Calculations on NbSc2Se6Ta (R3) (P = 2 GPa) with DFT (r2SCAN) yield an electronic DOS in a window of about ±0.2 eV centered on the Fermi energy of 0.455 states/eV per atom.

With DFT-PBEsol, we obtain for anhydrite (CaSO4) (Cmcm) (-2.4% biaxial strain in the (001) plane, other dimensions held) a hole effective mass (harmonic mean over directions) of 3.116 m0, an E(ε) − E(0) of 9.810 meV per atom and a direction-averaged in-plane stress σ_ip (positive for tension) of -4.954 GPa.

With DFT-PBEsol, we obtain for InLu3N4 (C2/m) (C2/m chemical order, 46% hetero-pairs) a relative energy taking the C2/m atomic ordering with 42% unlike-species pairs as zero of 3.836 meV per atom.

With PET-MAD-S 1.6 (machine-learned potential), we obtain for S3Se2Zn5 (R3m) a cell volume per atom of 20.8 Å^3/atom.

Calculations on S7SeSn2W2 (Pm) with PBE+D3(BJ) yield a density ρ of 6.171 g/cm^3, an average nearest-neighbor distance of 2.410 Å, a cell parameter a of 6.663 Å, a b lattice parameter of 3.389 Å, a unit cell dimension c of 10.83 Å and a conventional unit cell angle β of 90.85 °.

Calculations on TaW (Cmmm) (uniaxially strained by +3% along [100]) with DFT-PBEsol yield a cell volume per atom of 16.7 Å^3/atom.

Calculations on As2Ga4PSb (Amm2) with PET-OMat-S (machine-learned potential) yield a formation energy of -0.26 eV per atom.

Calculations on Fe4N (Pm-3m) (uniaxially strained by -0.5% along [001]) with LDA (VWN) yield an electronic DOS in a window of about ±0.2 eV centered on the Fermi energy of 1.102 states/eV per atom, a spin polarization near E_F of -18.86 % and a max. atomic spin moment m_s of 2.817 μB. In the lab, unstrained Fe4N (Pm-3m) shows an ordered moment of 3 μB (for Fe, corner site, approximate).